DFT results

MS-PBEl run on Ta2Mo5 (R-3m), neutral Mo vacancy (next to 2 Mo and 6 Ta), 28-atom cell finished: density of states within about 0.4 eV of the Fermi energy = 0.604 states/eV per atom
PBEsol run on monoclinic In7AsSb6 (Cm, no. 8), substitutional lead impurity at the indium site (site 7 of 7), on 1 of 21 sublattice sites finished: substitution energy E_sub = 0.9 eV
WC run on Cu2ZnGeS2Se2 (Pmn21), (110) surface, 10.0 Å film finished: surface energy per unit area = 0.3 J/m²
optPBE-vdW run on Sn3GeSi10 (Cm), Ga substituting for Si (site 9 of 10), 1 in 50 (remark: doubtful: it includes the strain energy of another functional's geometry) finished: substitution energy E_sub = -0.2 eV
PBEsol run on ScRhAu2 (I4/mmm), (100) surface, 5.8 Å film finished: surface energy per unit area = 2.0 J/m²
BLYP run on trigonal Hf6NO (P-31c, no. 163) finished: density of states within about 0.4 eV of the Fermi energy = 0.580 states/eV per atom
r2SCAN run on orthorhombic Cd4Hg2S5Te (C222, no. 21), neutral tellurium-on-sulfur antisite (site 1 of 3), 24-site supercell finished: average nearest-neighbor outward relaxation at the defect site = 0.196 Å, maximum host-atom displacement = 0.255 Å
r2SCAN run on trigonal Pd2SbTe3 (P-3, no. 147), neutral palladium-on-antimony antisite, vs. pure elements, 36 atoms/cell finished: formation energy = 0.4 eV